First-principles data

Crystal & Case & Method & Remark & E_rel (reference: AbBcBbA BaAcAaB stacking) [meV per unit cell] & van der Waals gap (distance between facing atomic planes) [Å] & ΔV (top vacuum − bottom vacuum) [mV] \\
\hline
a bilayer of WSiGeN4 (N-Si-N-W-N-Ge-N from the bottom) on MoSi2N4 in AbBcBbA AcCbCcA stacking & sites lettered from the bottom, anions in capitals, strained to a common lattice & rev-vdW-DF2 & not checked against measurements & 79.04 & 3.478 & -547.7 \\